- NiAl (Pm-3m), adsorbed atomic Cl on the (110) surface, unreconstructed, with the step along [1-11], on the vicinal (5 4 -1) surface with terraces 10.5 Å wide, one Cl per 9.9 Å of step, with Cl in the terrace's middle, bonded to 1 Al of the terrace and 2 Ni of the terrace: RPBE on rescaled PBEsol geometries (remark: not checked against measurements) E − E<sub>terrace</sub>,min, lowest of 2 distinct values 0.01 eV, energy relative to the most stable terrace site (higher of 2 distinct values) 0.03 eV